Simulation summary

We ran DFT-r2SCAN on the (11-20) surface plane of FeCN2 (iron(II) carbodiimide) (P6_3/mmc) (7.6 Å film) (remark: not the ground state) and found that its maximum spin magnetic moment on a single atom is 3.559 μB.